DFT results

bare TiSi2 (001) substrate (C54 phase), surface Ti atom (bonded to 7 Si, and to C of the adsorbate; level with the adsorbate-free surface's top heavy atom) beside intact adsorbed BMe3, coverage = 0.64/nm2 | RPBE ΔSCF on r²SCAN+rVV10 geometries (remark: its lab check passed, but had no case like this; the thin slab distorts; the surface is metastable, as it has a lower form; a bond of the surface opens) | core-level Ti 2p3/2 binding-energy shift (relative to the substrate's own line): 0.56 eV
TiN(111), with a full layer of NH in the places of the next N, Ti atom (in C7H13N2Ti; bonded to 2 N and 5 C, and to N of the surface) of the adsorbed product of the step N-Ti(C5H5)(NMe2)2* + NH3 → N-Ti(C5H5)(NH2)(NMe2)* + HNMe2 (earlier: TiCp(NMe2)3 binds at N-H and loses NMe2 as HNMe2), coverage 1.08 per nm² | RPBE ΔSCF on r²SCAN+rVV10 geometries (remark: not checked against measurements; an idealized termination; the product may have lower forms; less sure for a transition metal in a compound) | core-level Ti 2p3/2 binding-energy shift (relative to Ti bonded to 3 N and 5 C in gaseous TiCp(NMe2)3, after adding the adsorbate-free surface's work function): -2.49 eV
bare Pt(111) slab, Ti atom (in C6H18N3Ti; bonded to 3 N, and to 3 Pt of the surface) of the adsorbed product of the step Ti(NMe2)4 → Ti(NMe2)3* + NMe2*, coverage = 0.94/nm2 | r²SCAN ΔSCF on r²SCAN+rVV10 geometries (remark: not checked against measurements; the program warned about the relaxation's electronic state; the product may have lower forms; less sure for a transition metal in a compound) | core-level Ti 2p3/2 binding-energy shift (relative to Ti bonded to 4 N in gaseous Ti(NMe2)4, after adding the adsorbate-free surface's work function): 0.23 eV | initial-state part of the Ti 2p3/2 shift (relative to Ti bonded to 4 N in gaseous Ti(NMe2)4, after adding the adsorbate-free surface's work function): 2.94 eV | final-state (screening) part of the Ti 2p3/2 shift (relative to Ti bonded to 4 N in gaseous Ti(NMe2)4, after adding the adsorbate-free surface's work function): -2.71 eV